| crystal | functional | remark | ΔH(298 K) of reaction [eV] |
|---|---|---|---|
| reaction Ru(PF3)5(g) + 15/2 N2H4(g) → Ru(s) + 15/2 N2(g) + 5 PH3(g) + 15 HF(g) | ωB97M(2) with measured sublimation enthalpies | the same calculation in ωB97M-V missed its lab check | 2.88 |
| reaction 3 Ir(C2H4)2Cp(g) + 5 SiH3N(CH3)2(g) → Ir3Si5(s) + 3 CpH(g) + 17/2 C2H4(g) + 5 HCN(g) + 27/2 H2(g) | ωB97M-V with measured sublimation enthalpies and rev-vdW-DF2's formation energy of the solid | this method missed its lab check | 6.40 |